First-principles data

Crystal	Symmetry	Theory	Remark	Alloy formation enthalpy from the R3 parent compounds Ca2RuCuO6 and Sr2RuCuO6 [meV per atom]
SrCaRuCuO6	R3	SevenNet-l3i5 (machine-learned potential)	doubtful: the cell and its end members may not have kept one structure	8.633